DFT results

r2SCAN+U run on triclinic nickel metavanadate finished: calculated bandgap of the Li-filled structure = 1.16 eV